First-principles data

| Crystal | Symmetry | Case | Method | Remark | Result |
|---|---|---|---|---|---|
| YLaP2(10-10) surface | #166 | d_slab = 10.6 Å | vdW-DF-C09 | doubtful: it includes the strain energy of another functional's geometry | surface energy 1.9 J/m2 |
| HfTiZr2S8 | C2 | - | LC-ωPBE | - | calculated band gap 6.2 eV |
| RhMn3(111) surface | #221 | d_slab = 8.2 Å | HISS | - | work function 4.6 eV |
| AgGaP2S6 | C2 | - | HSE06+D3 | - | median energy of the optical transitions 7.036 eV |
| Ni5Pt4 | #139 | - | GGA-PBEsol | - | density of states within about 0.2 eV of the Fermi level 1.646 states/eV per atom; spin polarisation near the Fermi level -52.51 %; shear modulus (Hill average) 98.51 GPa; Young's modulus (Hill average) 261.1 GPa; elastic constant C11 400.8 GPa; elastic constant C12 139.3 GPa |
| Al6NAsSb4 | #5 | neutral missing Sb atom (V_Sb) (site 1 of 4), relative to the pure elements, supercell of 36 atoms | MACE-MPA-0+D3(BJ) (machine-learned potential) | - | defect formation energy 1.8 eV |
| BaCaAu2 | P4/mmm | Sr substituting for Ca, 1 in 8 | r2SCAN+SOC | - | density of states within about 0.4 eV of the Fermi level 0.644 states/eV per atom |
| Cu3Pd7 | #12 | neutral missing Pd atom (V_Pd) (site 1 of 4), palladium-rich, 30 atoms/cell | SOGGA | doubtful: it includes the strain energy of another functional's geometry | defect formation energy 1.8 eV |
| NiFe3(0001) surface | #166 | d_slab = 4.0 Å | GGA-PBEsol | - | surface energy 2.9 J/m2 |
| ordered Zr1.5Ti0.5V3Ir | #160 | - | r2SCAN+SOC | - | density of states within about 0.4 eV of the Fermi level 0.757 states/eV per atom; energy of mixing from Zr2V3Ir and Ti2V3Ir in the R-3m structure 6.541 meV/atom |
| wolframite-type NbScO4(010) surface | - | d_slab = 17.0 Å | SevenNet-l3i5 (machine-learned potential) | doubtful: the cells may differ in a second way, such as a distortion that only some of them made, so their differences needn't come from the stated change | surface energy 0.7 J/m2 |
| TaNb3C2N2 | P-6m2 | - | GGA-PBEsol | - | volume 11 Å³/atom |
| Zn8Ni4Y | #12 | - | r²SCAN | - | lattice constant a 9.820 Å; lattice constant b 8.463 Å; lattice constant c 4.981 Å |
| ordered SnPtS0.5Se3.5 | #8 | 2D form, layer count 1 | LDA | doubtful | ionization energy 5.8 eV |
| Pb2AcNaS4(100) surface | #139 | d_slab = 5.9 Å | r2SCAN+SOC | doubtful: it includes the strain energy of another functional's geometry | surface energy 0.3 J/m2 |
| delafossite AlCuO2 | #166 | Ti dopant on an Al site (Ti_Al), on 1 of 16 sublattice sites | N12 | doubtful: it includes the strain energy of another functional's geometry | substitution energy 1.4 eV |
| Pd2Si | #157 | Ge dopant on a Pd site (Ge_Pd) (4-fold site), on 1 of 18 sublattice sites | r²SCAN | - | density of states within about 0.4 eV of the Fermi level 0.228 states/eV per atom |
| Al4Ni | #139 | neutral antisite Ni on the Al sublattice (Ni_Al) (13-fold site), simulation box of 45 atoms | GGA-PBEsol | - | density of states within about 0.4 eV of the Fermi level 0.391 states/eV per atom |
| AuRbSe | #63 | Pb dopant on an Au site (Pb_Au), on 1 of 8 sublattice sites | HSE | - | mean distance from the doped site to its 2 nearest neighbours 2.813 Å; change in volume per atom 19.53 % |
| Ti4CO5 | #2 | neutral missing Ti atom (V_Ti) (next to 2 C and 4 O), simulation box of 30 atoms | SOGGA11 | - | density of states within about 0.4 eV of the Fermi level 0.269 states/eV per atom |
| Sn4Cu | #68 | - | GGA-PBEsol | - | density of states within about 0.4 eV of the Fermi level 0.432 states/eV per atom |
| SnInO2 | #12 | - | HSE | - | calculated band gap 0.0 eV |
| ordered Ba2VSe2.5S1.5 | #1 | - | r²SCAN | - | energy of formation -1.8 eV/atom |
| Mo6Nb5Ti(001) surface | #71 | d_slab = 13.5 Å | vdW-DF3-opt2 | - | calculated band gap 0.0 eV |